## pristine Mo(110), surface Mo atom (bonded to 10 Mo, and to F and S of the adsorbate; level with the adsorbate-free surface's top heavy atom; one of 3 alike) beside reacted SF4 (split into S (on Mo) and 4 × F (on Mo)), coverage 0.89 per nm²
PBEsol ΔSCF on r2SCAN+rVV10 geometries results
remark: its lab check passed, but had no case like this; other products may be lower
core-level Mo 3d5/2 binding energy (from the Fermi level, calibrated to one measured line): 227.91 eV
core-level Mo 3d5/2 binding-energy shift (relative to the substrate's own line): 0.02 eV